Computed values

Crystal	Symmetry	Case	Theory	Remark	Result
BaPd3	R-3m	interstitial H	r2SCAN meta-GGA	-	H binding energy (one added atom) 0.52 eV; V(host + one H atom) − V(host) 5.3 Å3
HfCoGa5 intermetallic	P4/mmm	H_i	r2SCAN meta-GGA	-	H binding energy (one added atom) -0.84 eV; V(host + one H atom) − V(host) 3.0 Å3; change in total magnetization of the cell upon insertion of one H atom 0.00 Bohr magnetons
LaNiCu4	Cmmm	interstitial H	r2SCAN meta-GGA	-	H binding energy (one added atom) 0.22 eV; V(host + one H atom) − V(host) 2.6 Å3; change in total magnetization of the cell upon insertion of one H atom 0.00 Bohr magnetons
MoGaAl4 intermetallic	C2221	H_i	r2SCAN meta-GGA	-	H binding energy (one added atom) -0.72 eV; V(host + one H atom) − V(host) 3.0 Å3; change in total magnetization of the cell upon insertion of one H atom 0.00 Bohr magnetons
SrCa2Ni9 intermetallic	R-3m	H_i	r2SCAN meta-GGA	-	H binding energy (one added atom) 0.45 eV; V(host + one H atom) − V(host) 3.5 Å3; change in total magnetization of the cell upon insertion of one H atom -0.33 Bohr magnetons
Pd6B	C2/c	interstitial H	r2SCAN meta-GGA	-	H binding energy (one added atom) 0.16 eV; V(host + one H atom) − V(host) 3.7 Å3; change in total magnetization of the cell upon insertion of one H atom 0.00 Bohr magnetons
praseodymium iridium boride (PrIr4B4)	P42/n	H_i	r2SCAN meta-GGA	4f moments left out	H binding energy (one added atom) -0.75 eV; V(host + one H atom) − V(host) 3.0 Å3; change in total magnetization of the cell upon insertion of one H atom 0.00 Bohr magnetons
molybdenum manganese boride (Mo2MnB4)	Immm	H_i	r2SCAN meta-GGA	-	H binding energy (one added atom) -1.36 eV; V(host + one H atom) − V(host) 2.8 Å3; change in total magnetization of the cell upon insertion of one H atom 0.30 Bohr magnetons
scandium rhenium boride (ScReB4)	Cmmm	H_i	r2SCAN meta-GGA	-	H binding energy (one added atom) -1.16 eV; V(host + one H atom) − V(host) 2.3 Å3; change in total magnetization of the cell upon insertion of one H atom 0.00 Bohr magnetons
scandium iridium gallium silicide (Sc3IrGa3Si2)	P-62m	H_i	r2SCAN meta-GGA	-	H binding energy (one added atom) -0.68 eV; V(host + one H atom) − V(host) 2.2 Å3; change in total magnetization of the cell upon insertion of one H atom 0.00 Bohr magnetons
calcite-type aluminium orthoborate	-	H_i	r2SCAN meta-GGA	-	H binding energy (one added atom) -3.46 eV; V(host + one H atom) − V(host) 3.0 Å3; change in total magnetization of the cell upon insertion of one H atom 1 Bohr magnetons
SrYPd2 intermetallic	P4/mmm	H_i	DFT-LDA	-	H binding energy (one added atom) 0.67 eV; V(host + one H atom) − V(host) 1.9 Å3; change in total magnetization of the cell upon insertion of one H atom 0.00 Bohr magnetons